DFT results

| compound | method | new Zr–C bond length in the first product [Å] | Mayer's bond order for the new zirconium-carbon bond in the first-listed product | partial atomic charge (Hirshfeld) on Zr in product 1 [e] | Zn–N internuclear separation for the new bond in the second-listed product [Å] | MBO(Zn–N) for the new bond in the second product | Hirshfeld (stockholder) charge on the second product's Zn atom [e] |
|---|---|---|---|---|---|---|---|
| gas-phase ligand exchange Zr(N(CH3)2)4 + Zn(C2H5)2 → Zr(N(CH3)2)3(C2H5) + Zn(N(CH3)2)(C2H5) | ωB97X-D3(BJ) | 2.26 | 0.97 | 0.64 | 1.82 | 0.98 | 0.50 |